Calculated properties

[r2SCAN+U+rVV10] C4H17MnN3O10S (P-1, no. 2): electron effective mass along [010] = 10 m0
[r2SCAN+rVV10] Rb3Y2SbTe6 (C2/m, no. 12): electron effective mass along a direction 5° from the reciprocal axis c* = 0.90 m0, conduction-band effective mass at 5° from the a axis = 1.7 m0, electron effective mass along [010] = 2.5 m0
[r2SCAN+rVV10] NH4AlBr4 (I41/a): in-plane (ab) electron effective mass = 0.36 m0, effective mass of electrons along the crystallographic c axis = 0.43 m0
[DFT-r2SCAN] Gd3SbO7 (Cmcm, no. 63): effective mass of electrons along the crystallographic a axis = 0.61 m0, electron effective mass along [010] = 0.61 m0, effective mass of electrons along the crystallographic c axis = 0.63 m0
[DFT-r2SCAN] CaPr2B10O19 (C2, no. 5): electron effective mass along [010] = 9.1 m0, electron effective mass me* at 10° to [101] = 14 m0, electron effective mass me* at 21° to [10−1] = 27 m0
[DFT-r2SCAN] AcTc2O8I (P-3m1, no. 164): in-plane (ab) electron effective mass = 1.4 m0, effective mass of electrons along the crystallographic c axis = 3.3 m0
[DFT-r2SCAN] SrHfS3 (C2/m): electron effective mass along [010] = 0.35 m0, electron effective mass along a direction 2° from the reciprocal axis c* = 1.2 m0, conduction-band effective mass at 2° from the a axis = 6.4 m0
[r2SCAN+rVV10] C8H8N2S (P-1): effective mass of electrons in the [11−1] direction = 1.5 m0, electron effective mass me* at 9° to [1−10] = 3.4 m0, electron effective mass me* at 10° to [101] = 6.6 m0
[DFT-r2SCAN] Na2MgGeO4 (Pc, no. 7): electron effective mass along [010] = 0.41 m0, conduction-band effective mass at 3° from the a axis = 0.42 m0, electron effective mass along a direction 3° from the reciprocal axis c* = 0.43 m0
[DFT-r2SCAN] CrSnSe2 (P1, no. 1): conduction-band effective mass at 12° from the a axis = 0.77 m0, electron effective mass me* (15° off the b-axis) = 1.6 m0, electron effective mass along a direction 15° from the reciprocal axis c* = 4.3 m0
[r2SCAN+rVV10] RbPCl6 (C2/c, no. 15): me* at 11° from the (100) plane normal = 1.9 m0, electron m* at 11° relative to the c axis = 5.2 m0, electron effective mass along [010] = 5.7 m0
[r2SCAN+rVV10] CsPbDyI6 (P312, no. 149): in-plane (ab) electron effective mass = 2.2 m0, effective mass of electrons along the crystallographic c axis = 18 m0
[DFT-r2SCAN] ordered Ga0.125Al0.875N (Cm, no. 8): electron m* at 3° relative to the c axis = 0.30 m0, electron effective mass along [010] = 0.31 m0, me* at 3° from the (100) plane normal = 0.32 m0
[r2SCAN+rVV10] LiBiSnTe3 (P3m1, no. 156): in-plane (ab) electron effective mass = 0.18 m0, effective mass of electrons along the crystallographic c axis = 0.70 m0
[r2SCAN+rVV10] SrPu2S4 (Cmcm, no. 63): effective mass of electrons along the crystallographic a axis = 0.60 m0, electron effective mass along [010] = 2.1 m0, effective mass of electrons along the crystallographic c axis = 6.8 m0
[DFT-r2SCAN] Ca2CmO4 (Pbam, no. 55): electron effective mass along [010] = 1.7 m0, effective mass of electrons along the crystallographic c axis = 3.7 m0, effective mass of electrons along the crystallographic a axis = 5.7 m0
[r2SCAN+rVV10] PuH2Br6 (C2/c): effective mass of electrons along the crystallographic c axis = 14 m0
[r2SCAN+rVV10] BiSiSe3 (R-3, no. 148): in-plane (ab) electron effective mass = 0.16 m0, effective mass of electrons along the crystallographic c axis = 0.53 m0
[r2SCAN+rVV10] C8H14N4NiO8 (C2/c, no. 15): electron effective mass along [010] = 4.9 m0, effective mass of electrons along the crystallographic c axis = 5.8 m0, electron effective mass perpendicular to the bc plane = 10 m0
[r2SCAN+rVV10] chalcopyrite silver aluminum ditelluride: in-plane (ab) electron effective mass = 0.15 m0, effective mass of electrons along the crystallographic c axis = 0.14 m0
[r2SCAN+rVV10] C17H14BrNO4 (P-1, no. 2): electron effective mass me* at 20° to [11−1] = 6.8 m0, electron effective mass me* at 17° to [111] = 19 m0, electron effective mass me* at 12° to [1−1−1] = 32 m0
[r2SCAN+rVV10] Sc2Se3 (scandium sesquiselenide) (P-3m1, no. 164): in-plane (ab) electron effective mass = 0.58 m0, effective mass of electrons along the crystallographic c axis = 0.72 m0
[r2SCAN+U+rVV10] MoN2F5 (Immm, no. 71): effective mass of electrons along the crystallographic a axis = 2.4 m0, effective mass of electrons along the crystallographic c axis = 9.3 m0, electron effective mass along [010] = 13 m0
[DFT-r2SCAN] AgZn2GaO4 (I-42m, no. 121): in-plane (ab) electron effective mass = 0.20 m0, effective mass of electrons along the crystallographic c axis = 0.19 m0
[r2SCAN+rVV10] Cs2RbSb2Cl9 (P-3m1, no. 164): in-plane (ab) electron effective mass = 0.90 m0, effective mass of electrons along the crystallographic c axis = 0.64 m0
[DFT-r2SCAN] Cs3RuOF5 (I4mm): in-plane (ab) electron effective mass = 19 m0, effective mass of electrons along the crystallographic c axis = 6.0 m0
[DFT-r2SCAN] Tl4UO5 (I4/m, no. 87): effective mass of electrons along the crystallographic c axis = 22 m0
[r2SCAN+rVV10] C8H13N2O5P (Pc, no. 7): conduction-band effective mass at 12° from the a axis = 2.8 m0, electron effective mass along a direction 12° from the reciprocal axis c* = 6.2 m0
[DFT-r2SCAN] Bi2Cu(SeO3)4 (P2_1/c, no. 14): effective mass of electrons along the crystallographic c axis = 5.1 m0, electron effective mass along [010] = 6.1 m0
[DFT-r2SCAN] Bi10Mo3O24 (C2, no. 5): effective mass of electrons along the crystallographic c axis = 2.7 m0, electron effective mass along [010] = 4.2 m0, electron effective mass perpendicular to the bc plane = 6.4 m0
[DFT-r2SCAN] SrMgUO5 (C2/c, no. 15): effective mass of electrons along the crystallographic c axis = 46 m0
[DFT-r2SCAN] Cs3Sr2NpO6 (C2/m, no. 12): conduction-band effective mass at 5° from the a axis = 9.4 m0, electron effective mass along [010] = 15 m0, electron effective mass along a direction 5° from the reciprocal axis c* = 16 m0